RPBE at r²SCAN's lattice predicts that a complex of hafnium-site zirconium and hydrogen in an interstitial position in ferroelectric orthorhombic hafnium oxide (C1 geometry, q = +1) has a bond length H-O (at the defect) of 0.980 Å and a distance H···O (to the nearest acceptor that the defect's H faces) of 1.953 Å.